PBEsol gives Ca3S2Te (P-3m1) a static dielectric constant κ of 12.6.